formula & symmetry & case & method & remark & result \\
\hline
rhombohedral La2 O6 Pb1 Zr1 & R32 & - & optB86b-vdW & - & calculated smallest direct gap 1.811 eV \\
orthorhombic Nb1 Ni4 Si4 Zr2 & Imm2 & - & r2SCAN & - & energy of formation -0.83 eV per atom \\
rhombohedral C3 N1 Ti3 V1 & R3m & - & PBEsol & - & lowest optical phonon at the zone centre (negative if imaginary) 164.9 cm⁻¹ \\
TiIrGe & P-6m2 & - & PET-OMat-S (machine-learned potential) & - & volume 15.3 Å³ per atom \\
rhombohedral Al5 Ga2 Sb7 & R3m & (0001) plane strained biaxially by +2%, remaining dimensions unchanged & PBEsol & - & energy relative to the unstrained cell 8.935 meV/atom; mean in-plane stress, positive in tension 2.387 GPa \\
tetragonal Mo1 S6 W1 & P4mm & - & PBEsol & - & energy of formation -0.06 eV per atom \\
monoclinic sulfurous oxychloride (SOCl$_2$) & P2$_1$/c & 4 GPa & rev-vdW-DF2 & - & volume 18.7 Å³ per atom \\
monoclinic Cl6 In1 La1 & C2/c & keeping the YInCl$_6$ lattice & HSE06+D3(BJ) & - & calculated smallest direct gap 4.983 eV \\
orthorhombic La1 Lu2 O7 Ta1 & Cmcm & - & SCAN+rVV10 & doubtful: it includes the strain energy of another functional's geometry & energy of formation -3.78 eV per atom \\
monoclinic K1 Na1 Nb2 S6 & Cm & - & r2SCAN & - & energy of formation -1.20 eV per atom \\
InAlB2P4 & P3m1 & - & PET-MAD-S 1.6 (machine-learned potential) & - & bulk modulus 97 GPa \\
hexagonal Ni3 Si2 V1 & P$\bar{6}$m2 & - & r2SCAN & - & volume 11.5 Å³ per atom \\
monoclinic C$_{34}$H$_{16}$ & P2$_1$/c & - & SCAN+rVV10 & - & hole mass (harmonic mean over directions) 3.018 m_e \\
tetragonal BST 50/50 (BaSrTi$_2$O$_6$) & P4mm & (001) plane strained biaxially by +1.6%, remaining dimensions unchanged & rigid-ion Morse (force field) & doubtful & energy relative to the unstrained cell 6.961 meV/atom; mean in-plane stress, positive in tension 5.351 GPa \\
monoclinic Ca1 O8 P2 Si1 & C2/c & uniaxially strained by -3.6% along [001], zero transverse strain & PET-OMat-S (machine-learned potential) & - & energy relative to the unstrained cell 8.062 meV/atom; uniaxial stress, positive in tension -6.435 GPa \\
monoclinic Ag1 Hf2 Sb1 Ti4 & Pm & - & r2SCAN & - & density 8.732 g/cm³; mean distance to the nearest neighbour 2.676 Å; lattice constant a 5.285 Å; lattice constant b 5.267 Å; lattice constant c 5.316 Å; β of the conventional cell 90.11 ° \\